Calculated properties

crystal; space group; theory; volume [Å³/atom]
Sc2O; I4_1/amd; DFT (r2SCAN); 15.5